Computed values

| Crystal | Symmetry | Functional | Remark | Formation energy per atom [eV/atom] |
|---|---|---|---|---|
| CoRhFe2 | Fm-3m, #225 | SevenNet-0 (machine-learned potential) | - | -0.06 |
| Al2CoNb | I-4m2, #119 | revPBE | - | -0.22 |
| Al4PAs3 | Pmm2, #25 | GGA-PBE | - | -0.52 |
| MoTa2Si6 | C222, #21 | GGA-PBEsol | doubtful: it includes the strain energy of another functional's geometry | -0.55 |
| HgBe3S2Te2 | R3m, #160 | r²SCAN | - | -0.50 |
| SrEuSeTe | R3m, #160 | MACE-MPA-0 (machine-learned potential) | - | -1.89 |
| PtPdS2 | R3m, #160 | DFT-LDA | - | -0.34 |
| RuCoNi | C2/m | MACE-MPA-0 (machine-learned potential) | - | 0.12 |